Calculated properties

r²SCAN+rVV10 with HSE06 band edges gives the polar orthorhombic hafnia-structured ZrO2 (110)–NiAl (110) interface an electron barrier height of 1.73 eV.